Computed values

clean Ru(0001), tris(acetylacetonato)ruthenium adsorbed on a full inhibitor layer of aniline (bound by aniline → C6H6N* + ½ H2; 1.9 per nm²), less one molecule per cell,, 1.57 nm² of surface per supercell
functional: transition-state theory on optB88-vdW//r²SCAN+rVV10
remark: not checked against measurements; with estimated vibrations
molecular desorption activation energy from the local Arrhenius slope at 250 °C: 2.90 eV
log10 k_des (k_des in s⁻¹) for desorption of the intact molecule at 150 °C: -10.5
log10 k_des (k_des in s⁻¹) for desorption of the intact molecule at 250 °C: -3.9
log10 k_des (k_des in s⁻¹) for desorption of the intact molecule at 350 °C: 0.6

clean W(110), reaction [C8H17S]* + MoCl5 → Cl* + [C8H17S]MoCl4 at a full inhibitor layer of 1-octanethiol (bound by OctSH → C8H17S* + ½ H2; 6.1 per nm²), 1.48 nm² slab cell, gas phase at 10 Pa
functional: transition-state theory on optB88-vdW//r²SCAN+rVV10
remark: not checked against measurements; a higher saddle may lie on the way; from a constrained structure, not a true saddle; the top may be a constrained point on the way into the layer; with estimated vibrations
lg of the reactive collision probability at the surface at 400 °C: -24.7

a-SiO2 with a surface OH coverage of 4.1 per nm², reaction C8H18O3P* + H2O → OctPO3H2 + OH* at a full inhibitor layer of octylphosphonic acid (bound by OctPO3H2 + OH* → PC8H18O3* + H2O; 4.1 per nm²), 1.45 nm² of surface per supercell
functional: optB88-vdW//r²SCAN+rVV10
remark: r2SCAN+rVV10 missed its lab check on layers' densities and losses; one patch of a glass that a learned potential made; the reference surface relaxed to a lower form; the slab has a lower form
energy change of reaction from isolated reactants to adsorbed products: -0.46 eV
ΔE_r for non-interacting reactants going to non-interacting products: 1.34 eV
desorption energy of the gaseous by-product: 1.80 eV

a-HfO2 with a surface OH coverage of 6.7 per nm², tetrakis(dimethylamido)hafnium adsorbed on a full inhibitor layer of butyl(dimethylamino)dimethylsilane (bound by SiMe2(nBu)(NMe2) + H* → SiC6H15* + C2H7N; 2.5 per nm²), 1.19 nm² of surface per supercell
functional: r²SCAN+rVV10
remark: one patch of a glass that a learned potential made
nearest molecule-to-inhibitor H-H distance: 2.13 Å
precursor Hf height relative to the top of the undisturbed layer (highest heavy atom): 0.9 Å
net Bader charge on the adsorbed molecule: 0.01 e

bare TiN(100), reaction MoCl5 → MoCl4* + Cl* at a full inhibitor layer of phenylphosphonic acid (bound by PhPO3H2 → PC6H6O3* + ½ H2; 4.5 per nm²), less one molecule per cell,, 1.78 nm² cell, gas at 10 Pa
functional: transition-state theory on optB88-vdW//r²SCAN+rVV10
remark: not checked against measurements; a product has no bond to the surface, and might desorb; each molecule is taken to wait as the bound ion; from a constrained structure, not a true saddle; the top may be a constrained point on the way into the layer; with estimated vibrations
lg(k_rev/s⁻¹), T = 400 °C: 6.3

clean Cu(111), reaction Ru(EtCp)2 → Ru(EtCp)* + EtCp* (Ru(EtCp)2 = bis(ethylcyclopentadienyl)ruthenium) at a full inhibitor layer of (dimethylamino)dimethyl(octyl)silane (bound by SiMe2(nOct)(NMe2) → SiC12H28N* + ½ H2; 1.3 per nm²), 1.48 nm² of surface per supercell
functional: optB88-vdW//r²SCAN+rVV10
remark: not checked against measurements; a surface atom is drawn up, over an unknown barrier; from a constrained structure, not a true saddle
ΔE_TS (vs. separated reactants): 2.49 eV
activation barrier relative to the adsorbed state: 3.46 eV